Simulation summary

Q: What does MS-B86bl give for In<sub>4</sub>N<sub>2</sub>AsSb in P-4m2, tetragonal?
A: The density of states within about 0.2 eV of the Fermi level is 0.249 states/eV per atom.

Task: estimate the HSE06 result for Ba<sub>3</sub>Sr<sub>2</sub>ZnO<sub>6</sub> in C2, monoclinic.
Answer: formation energy -2.4 eV per atom

Task: estimate the optB86b-vdW result for CaNiO in P4<sub>2</sub>/mmc, tetragonal (fixed CaNiN cell).
Answer: largest spin moment on one atom 0.000 μB

Task: estimate the r²SCAN+D3(BJ) result for ZrSnTe4 in Cmc21.
Answer: hole mass (harmonic mean over directions) 0.421 m_e

Task: estimate the LDA result for ZrPtSSe<sub>3</sub> in Cm, monoclinic.
Answer: volume 21 Å³ per atom

Task: estimate the HISS result for Ca<sub>2</sub>Pt<sub>6</sub>Si in C2/m, monoclinic.
Answer: calculated band gap 0.0 eV

Q: What does PBEsol give for IrAuS<sub>4</sub> in P2/m, monoclinic?
A: The calculated band gap is 0.3 eV.

Q: What does PBEsol give for CuAlS2 in R3m?
A: The calculated band gap is 0.0 eV.
Experimentally, CuAlS2 (chalcopyrite, I-42d) has a band gap of 3.5 eV (direct).

Task: estimate the BEEF-vdW result for Pd<sub>3</sub>NiSn<sub>2</sub>Sb<sub>6</sub> in R-3, rhombohedral.
Answer: density of states within about 0.4 eV of the Fermi level 0.438 states/eV per atom

Task: estimate the LDA result for Sr<sub>6</sub>IrO in P-31m, trigonal.
Answer: volume 35 Å³ per atom

Task: estimate the r2SCAN result for Y3Ir2AgIn3 in P-62m (at 4 GPa).
Answer: change in volume -3.538 %

Q: What does r2SCAN give for Cd<sub>5</sub>ZnS<sub>4</sub>Te<sub>2</sub> in P3m1, trigonal?
A: The volume is 27 Å³ per atom.

Q: What does vdW-DF give for LaIrPd in Imma, orthorhombic (+4.5% (001) biaxial strain)?
A: The density of states within about 0.2 eV of the Fermi level is 0.587 states/eV per atom.

Task: estimate the SevenNet-0 (machine-learned potential) result for Al<sub>5</sub>As<sub>3</sub>Se<sub>3</sub> in Pmm2, orthorhombic.
Answer: volume 25 Å³ per atom

Task: estimate the r2SCAN result for Be<sub>2</sub>Ge<sub>2</sub>P<sub>3</sub>Sb in C2, monoclinic (fixed Be<sub>2</sub>Ge<sub>2</sub>P<sub>3</sub>As cell).
Answer: mean distance to the nearest neighbour 2.195 Å and mean distance from the Sb site to its 4 nearest neighbours 2.445 Å

Task: estimate the LDA result for C<sub>8</sub>H<sub>5</sub>FN<sub>2</sub>O<sub>6</sub> in P-1, triclinic.
Answer: calculated band gap 2.5 eV

Task: estimate the LDA result for Ir<sub>2</sub>Ni<sub>2</sub>Cu<sub>2</sub>AlGa<sub>5</sub> in I4mm, tetragonal.
Answer: density of states within about 0.4 eV of the Fermi level 0.314 states/eV per atom

Q: What does OFR2 give for hexagonal tungsten mononitride in P-6m2, hexagonal?
A: The density of states within about 0.2 eV of the Fermi level is 0.511 states/eV per atom and the mean Fermi velocity is 7.084 10⁵ m/s.

Task: estimate the r2SCAN result for Ca<sub>2</sub>PtAu in Amm2, orthorhombic (-1.2% [100] uniaxial strain).
Answer: volume 24 Å³ per atom

Q: What does HSE06 give for PdAgZnGa in F-43m, cubic?
A: The volume is 15 Å³ per atom.

Q: What does r2SCAN give for InSc<sub>3</sub>N<sub>4</sub> in R3m, rhombohedral (+2.4% (0001) biaxial strain)?
A: The calculated band gap is 2.1 eV.

Task: estimate the HSE06 result for HfPdCuIn in F-43m, cubic (remark: doubtful: it includes the strain energy of another functional's geometry).
Answer: formation energy -0.6 eV per atom

Task: estimate the PET-OMAD-S+D3(BJ) (machine-learned potential) result for Sb<sub>4</sub>S<sub>2</sub>Se<sub>3</sub>Te in Pm, monoclinic.
Answer: formation energy -0.2 eV per atom

Q: What does PBEsol give for palmierite-type Ba<sub>3</sub>Nb<sub>2</sub>O<sub>8</sub> in R-3m, rhombohedral (-1% (0001) biaxial strain)?
A: The hole mass (harmonic mean over directions) is 1.456 m_e, the energy relative to the unstrained cell is 1.280 meV/atom and the mean in-plane stress, positive in tension is -0.991 GPa.